Simulation summary

compound & space group & system & experimental value & theory & theoretical E_gap [eV] \\
\hline
BeMg2SeTe2 & Imm2 & -2.4% biaxial strain in the (010) plane & - & GLLB-SC & 2.86 \\
Ag2 Cu1 Si1 Te4 & I-42m, No. 121 & - & - & DFT-r2SCAN & 0.00 \\
Al1 Fe1 Rh2 & P4/mmm, No. 123 & magnetic ordering: 120° spiral & - & DFT-PBEsol & 0.00 \\
AgInS2 & R-3m & at 16 GPa & AgInS2 (chalcopyrite, I-42d) at ambient pressure: band gap 1.9 eV (298 K, low-temperature form) & DFT-r2SCAN & 0.18 \\